Calculated properties

reaction C6H6* → cyclo[CCHCHCHCHCH]* + H* on Si-terminated C54-TiSi2(111) by harmonic transition-state theory on RPBE//rev-vdW-DF2 -> log10 of the site-normalized backward rate constant in s⁻¹ at unit coverages, 300 °C 5.4, log10 γ at 300 °C, γ = reaction probability per gas-surface collision -15.2
surface reaction cyclo[CCCHCHCH]* → CHCHCHCC* on a NbSi₂(101̄2) surface terminated by Si by harmonic transition-state theory on r²SCAN+rVV10//rev-vdW-DF2 (remark: the same calculation in rev-vdW-DF2 missed its lab check on barriers) -> log10(k_−1/s⁻¹), reverse step, T = 300 °C -3.6